Computed values

Calculations on the point defect Ag_i in Bi4As2Se3 (P-3m1) with the study of a defect (r2SCAN+rVV10, against HSE06's band edges) yield a defect's formation energy in mid-gap, under the growth that favours it of 0.28 eV and an interstitial's formation energy in mid-gap, from its element of 0.28 eV.

Calculations on the point defect Co_i in HgGa4Sb4Te (R3m) with the study of a defect (r2SCAN, against HSE06's band edges) yield a defect's formation energy in mid-gap, under the growth that favours it of 1.98 eV and an interstitial's formation energy in mid-gap, from its element of 1.41 eV.

Calculations on the point defect Zn_i in lanthanum gallium garnet (Ia-3d) with the study of a defect (r2SCAN, against HSE06's band edges, with one trapped carrier's self-interaction removed) yield a defect's formation energy in mid-gap, under the growth that favours it of 1.06 eV and an interstitial's formation energy in mid-gap, from its element of 0.80 eV.

Calculations on interstitial H in Mg2TeSe (R3m) with the study of a defect (r2SCAN+rVV10, against HSE06's band edges) yield a defect's formation energy in mid-gap, under the growth that favours it of 1.71 eV.

Calculations on As on Se's site in Cd4Se3S (Pmn21) with the study of a defect (r2SCAN+rVV10, against HSE06's band edges, with one trapped carrier's self-interaction removed) yield a defect's formation energy in mid-gap, under the growth that favours it of 1.03 eV.

With the study of a defect (r2SCAN, against HSE06's band edges), we obtain for the point defect Cl_i in LaBiO4 (C2/c) a defect's formation energy in mid-gap, under the growth that favours it of 2.96 eV and an interstitial's formation energy in mid-gap, from its element of 1.76 eV.

Calculations on interstitial C in c-Zr3N4 (I-43d) with the study of a defect (r2SCAN, against HSE06's band edges) yield a defect's formation energy in mid-gap, under the growth that favours it of 4.18 eV and an interstitial's formation energy in mid-gap, from its element of 3.51 eV.

Calculations on the point defect Au_i in Al2Ge2O7 (C2/c) with the study of a defect (r2SCAN, against HSE06's band edges, with one trapped carrier's self-interaction removed) yield a defect's formation energy in mid-gap, under the growth that favours it of 2.74 eV and a mid-gap cost of interstitial Au from its element of 2.74 eV.

With the study of a defect (r2SCAN, against HSE06's band edges, with one trapped carrier's self-interaction removed), we obtain for the point defect Be_Al in Al2CS (I-42d) a defect's formation energy in mid-gap, under the growth that favours it of 1.96 eV.

With the study of a defect (r2SCAN, against HSE06's band edges), we obtain for the point defect Na_i in Y3BiO6 (R-3) a defect's formation energy in mid-gap, under the growth that favours it of 2.42 eV and a mid-gap cost of interstitial Na from its element of 0.92 eV.

With the study of a defect (r2SCAN, against HSE06's band edges), we obtain for the point defect Ni_Pb in Pb2MgO5 (Cmcm) a defect's formation energy in mid-gap, under the growth that favours it of 1.29 eV and a defect's formation energy in mid-gap on its cheapest site, under the growth that favours it of 1.29 eV.

With the study of a defect (r2SCAN+rVV10, against HSE06's band edges, with one trapped carrier's self-interaction removed), we obtain for the point defect Ba_Er in RbErZnSe3 (Cmcm) a defect's formation energy in mid-gap, under the growth that favours it of 0.75 eV.

With the study of a defect (r2SCAN, against HSE06's band edges), we obtain for interstitial Co in Sr4HfO6 (R-3c) a defect's formation energy in mid-gap, under the growth that favours it of 3.29 eV and an interstitial's formation energy in mid-gap, from its element of 3.29 eV.

Calculations on interstitial Co in PtS (P42/m) with the study of a defect (r2SCAN, against HSE06's band edges) yield a defect's formation energy in mid-gap, under the growth that favours it of 1.28 eV and an interstitial's formation energy in mid-gap, from its element of 1.13 eV.

Calculations on the point defect Ca_Rh in RhSe2Cl7 (P21/c) with the study of a defect (r2SCAN+rVV10, against HSE06's band edges) yield a defect's formation energy in mid-gap, under the growth that favours it of 2.02 eV.

With the study of a defect (r2SCAN+rVV10, against HSE06's band edges), we obtain for interstitial H in ZnTe (P6222) a defect's formation energy in mid-gap, under the growth that favours it of 1.94 eV and a formation energy of interstitial H⁺ at the valence-band top of 1.22 eV.